DFT results

Sn2Al2Ca3SiO12 (I41/acd) (ISPIN = 1) was studied in DFT (r2SCAN), where its density equals 4.44 g/cm³ and its cohesive energy equals 5.87 eV/atom.
Within DFT (r2SCAN), Ta10Ge6Si (P-31m) is found to have a density of 13.59 g/cm³, an energy above competing phases of 65 meV/atom, a cohesive energy of 6.65 eV/atom and a states at Fermi level of 0.50 per eV per atom.
Al2Ge5O13 (C2/c) was studied in r2SCAN+rVV10, where its density equals 5.75 g/cm³, its energy above competing phases equals 26 meV/atom and its cohesive energy equals 5.49 eV/atom.
Fe3MnPTe2Cl2 (Pc) was studied in DFT (r2SCAN), where its density equals 4.95 g/cm³, its energy above competing phases equals 77 meV/atom and its cohesive energy equals 3.70 eV/atom.